DFT results

compound & case & functional & remark & result \\
\hline
splitting of an adsorbed N$_2$ molecule into 2 N adatoms on Rh(211) & - & harmonic transition-state theory on optB88-vdW//rev-vdW-DF2 & the same calculation in rev-vdW-DF2 missed its lab check on barriers & log10 of the rate constant of the forward reaction in s⁻¹ at 200 °C -2.0; log10 of the rate constant of the forward reaction in s⁻¹ at 300 °C 0.3; log10 of the rate constant of the forward reaction in s⁻¹ at 400 °C 1.9; log10 of the reverse rate coefficient in s⁻¹ per surface site at 300 °C, for unit coverages of the reacting species -1.0; log10 of the reactive sticking probability at 300 °C -7.9 \\
the reaction Ru(dmpd)2* + O* → Ru(CH3C(CH)CHC(CH2)CH3)(dmpd)* + OH* on Ru(0001) & dmpd: 2,4-dimethylpentadienyl & harmonic transition-state theory on optB88-vdW//rev-vdW-DF2 & the same calculation in rev-vdW-DF2 missed its lab check on barriers; a lower path, on which other bonds change too, may exist & lg(k$_f$/s⁻¹) at 200 °C, site-normalised, unit coverages 1.7; lg(k$_f$/s⁻¹) at 300 °C, site-normalised, unit coverages 3.8; lg(k$_f$/s⁻¹) at 400 °C, site-normalised, unit coverages 5.2; log10 of the reverse rate coefficient in s⁻¹ per surface site at 300 °C, for unit coverages of the reacting species -18.0 \\
HCOOH* + O* → HCOO* + OH* over Mo(110) at an O precoverage of 6.2 per nm² & slab area 1.12 × 10⁻¹⁴ cm² per cell & harmonic transition-state theory on rev-vdW-DF2 & this method missed its lab check on clean surfaces' barriers; the layer rearranges into a higher form than its reference, and a lower one may exist & lg(k$_f$/s⁻¹) at 200 °C, site-normalised, unit coverages 12.4; lg(k$_f$/s⁻¹) at 300 °C, site-normalised, unit coverages 12.5; lg(k$_f$/s⁻¹) at 400 °C, site-normalised, unit coverages 12.6; log10 of the reverse rate coefficient in s⁻¹ per surface site at 300 °C, for unit coverages of the reacting species 8.8 \\
reaction Ir(CH2CHCHCH2)(Cp)* → Ir(cyclo[CCHCHCHCH])(CH2CHCHCH2)* + H* on Ir(111) & - & harmonic transition-state theory on optB88-vdW//rev-vdW-DF2 & the same calculation in rev-vdW-DF2 missed its lab check on barriers & log10 of the rate constant of the forward reaction in s⁻¹ at 200 °C 8.8; log10 of the rate constant of the forward reaction in s⁻¹ at 300 °C 9.7; log10 of the rate constant of the forward reaction in s⁻¹ at 400 °C 10.3; log10 of the reverse rate coefficient in s⁻¹ per surface site at 300 °C, for unit coverages of the reacting species -15.8; log10 of the reactive sticking probability at 300 °C -0.1 \\